Computed values

- LiAgHgI4 (space group I-4): r2SCAN+rVV10 ε_s 7.9
- ZrGeTe4 (space group Cmc21), temperature: 600, bands: hse06, carriers: electrons, doping: 19: r2SCAN's bands fitted to HSE06's (with spin-orbit coupling) bandgap of the input band structure (HSE06 with SOC) 0.44 eV
- rhombohedral Y2Fe17: r²SCAN average volume per atom 13.7 Å3/atom
- Ruddlesden–Popper Sr4Ti3O10: r²SCAN density 5.06 g/cc, energy relative to the most stable decomposition products -1 meV per atom, E_coh per atom 6.33 eV per atom
- Ce3SbTe2 (space group Immm): r2SCAN+rVV10 ΔE_f -1.61 eV per atom
- Mg4TiN4 (space group P-1), (10-1) surface: r²SCAN surface formation energy 1.44 J m⁻²
- zirconium silicon telluride (space group P4/nmm): GGA-PBEsol resistivity of a square wire of width 8 nm at room temperature, including spin-orbit coupling 107.1 μΩ·cm
- pseudowollastonite-type SrGeO3 (space group C2/c), temperature: 300: GGA-PBEsol largest eigenvalue of the κ_l tensor at room temperature (Peierls–Boltzmann equation, DFT-PBEsol) 2.39 W m⁻¹ K⁻¹, average κ_L at room temperature without isotope scattering (PBEsol, phonon BTE) 1.90 W m⁻¹ K⁻¹, four-phonon scattering fraction for heat-carrying phonons at room temperature (BTE, PBEsol) 9.0 %, phonon mean free path at 50% cumulative lattice thermal conductivity at room temperature (BTE, PBEsol) 24.6 nm, a-axis lattice thermal conductivity at room temperature (BTE, PBEsol) 1.68 W m⁻¹ K⁻¹, κ_L along b at room temperature (BTE, PBEsol) 1.63 W m⁻¹ K⁻¹